compound  space group  system  functional  remark  result
V  Im-3m  cleavage on the (110) plane, cut between atomic planes 2.11 Å apart  r²SCAN  r2SCAN probably overstates the clean faces' magnetism  cohesive stress at a rigid separation of 1.4 Å 22.0 GPa; cohesive stress at a rigid separation of 1.9 Å 13.8 GPa; cohesive stress at a rigid separation of 2.6 Å 6.31 GPa; cohesive stress at a rigid separation of 3.6 Å 1.89 GPa
amorphous indium-zinc oxide (1:5 In:Zn)  -  nearest metal to an H on metal at an O vacancy holding two H (charge +2)  r²SCAN ΔSCF  not checked against measurements; a learned potential made the glass; some sites include a lasting rearrangement of the glass  Zn 2p binding energy shift scatter (1σ, 5 sites where the selected atom is Zn) 0.11 eV
Si(SiH3)3-Br + OH⁻ (Si-Br cleavage in water, cluster model of halogen-etched Si)  -  2 further explicit waters, etchant at 1 mol/L, direct path with no adduct  ωB97M-V/SMD//B3LYP-D4  this method missed its lab check; the change with temperature is unreliable; rough, as its top isn't a saddle  effective activation Gibbs energy at 80 °C (maximum rise above the lowest preceding minimum, reactants included) 41.8 kJ mol⁻¹; log10 of the Eyring rate constant per bond (s⁻¹) at 80 °C and 1 M etchant 6.7
ligand-exchange pathway from IrHF5 + AlH3 to IrH2F4 + AlH2F in the gas phase  -  -  CCSD(T)//ωB97X-D3(BJ)  not checked against measurements; strong spin-orbit coupling is left out; its basis overbinds saddles with such heavy atoms, so the barrier is probably too low  transition-state enthalpy at 298 K relative to the separated reactants, quartet path, step 1 of 2 -299.0 kJ mol⁻¹
reaction HCOOH* → HCO* + OH* on Ru(0001) precovered with 1.3 dmbd per nm²  -  1.59 nm² cell, dmbd: 2,3-dimethylbutadiene  r²SCAN+rVV10//rev-vdW-DF2  not checked against measurements; an adsorbed state may be short-lived  ΔE_rxn (species adsorbed separately) -0.50 eV
Si  Fd-3m  interstitial Si at the perfect 60° dislocation, Burgers vector 1/2⟨110⟩, line along ⟨110⟩, glide plane (111), core structure: glide set, with a 5/7 ring and its core atoms paired along the line, one defect per 15.4 Å of line  r²SCAN  this method missed its lab check; the clean dislocation would itself be charged  binding energy to the dislocation (positive = attractive) for a mid-gap Fermi level, charge state 0 at the core and +2 in the bulk 2.21 eV
Pt(111) (clean surface)  -  surface Pt atom (bonded to 9 Pt, and to F of the adsorbate; 0.1 Å above the adsorbate-free surface's top heavy atom; one of 2 alike) beside reacted NF3 (split into FN (on Pt) and 2 × F (on Pt)), coverage 0.94 per nm²  r²SCAN ΔSCF on r²SCAN+rVV10 geometries  its lab check passed, but had no case like this; other products may be lower  Pt 4f7/2 binding energy (referenced to the Fermi level, calibrated to one measured line) 71.50 eV; Pt 4f7/2 chemical shift referenced to the substrate's own Pt 4f7/2 line 0.44 eV; initial-state contribution to the Pt 4f7/2 core-level shift relative to the substrate peak 0.37 eV; relaxation contribution to the Pt 4f7/2 chemical shift with respect to the substrate peak 0.07 eV
4H-silicon carbide  -  phosphorus at the carbon position neighboring vanadium at the silicon position, 4H polytype, charge +1, spin 1/2, on the quasi-cubic site of C and the quasi-cubic site of Si, about Cs symmetry, nucleus: C with 3 Si at 1.87 to 1.91 Å and 1 V at 1.89 Å, 1.89 Å from the atom with the most spin  DD-PBE0 on HSE06 geometries  -  isotropic ¹³C hyperfine coupling constant -15.1 MHz; ¹³C anisotropic hyperfine parameter b (A∥ = a + 2b) -1.86 MHz; atomic spin population (Voronoi partitioning) -0.040 electrons
a-In–Ga–Zn–O with cation ratio In:Ga:Zn = 3:1:2  -  O atom (neighbours In at 2.08 Å (which has 5 O), In at 2.11 Å (4 O), In at 2.15 Å (5 O); 2.4 Å from the defect) at an O vacancy (charge 0; the missing O was bonded to 4 In; nearest metals In at 1.7 Å, In at 2.1 Å, In at 2.2 Å, In at 2.4 Å and Ga at 3.4 Å), 1 eV broadening, energy scale calibrated to ZnO's measured peak  r²SCAN with a full core hole  not checked against measurements; a learned potential made the glass; includes a lasting rearrangement of the glass  O K-edge XANES peak height (absolute cross section, peak 1 of 4) 0.70 Mb; O K-edge absorption cross section at the 2nd of 4 peaks 0.72 Mb; O K-edge absorption cross section at the 3rd of 4 peaks 0.74 Mb; O K-edge XAS intensity at the top of peak 4 of 4 (as a cross section) 0.42 Mb
reaction Ir(EtCp)(chd)* + O* → Ir(chd)* + cyclo[C(CH2CH3)(O)CHCHCHCH]* on Ir(211)  -  chd: 1,3-cyclohexadiene  harmonic transition-state theory on rev-vdW-DF2  this method missed its lab check on barriers; an adsorbate's ring lies on the surface, and has nearly left its metal; a much lower path may exist; only an estimate, as no saddle converged  common logarithm of the rate constant of the forward reaction in s⁻¹ per site, at 200 °C and unit coverages -28.2; common logarithm of the rate constant of the forward reaction in s⁻¹ per site, at 300 °C and unit coverages -21.1; common logarithm of the rate constant of the forward reaction in s⁻¹ per site, at 400 °C and unit coverages -16.0
amorphous phase of GeSe2  -  reaction Ge-Se + HF → Ge-F + H-Se of one molecule with one Ge-Se bond, at one 2.4 Å bond picked for a low product, with the attacked Ge bonded to 4 Se, and the leaving Se to 2 Ge at an angle of 79° to the bond  r²SCAN+rVV10  this method missed its lab check on reaction energies; a learned potential made the glass  reaction free energy (25 °C, 1 bar of each gas) 0.08 eV; reaction free energy (400 °C, 1 bar of each gas) 0.59 eV; reaction free energy (900 °C, 1 bar of each gas) 1.23 eV
TiSi2(131) surface step CH2CHCC(ad) → CHCHCC(ad) + H(ad) (Strukturbericht C54, Si/Ti-terminated, cell edges a < b < c)  -  -  r²SCAN+rVV10//rev-vdW-DF2  not checked against measurements  ΔE_rxn (species adsorbed separately) 0.26 eV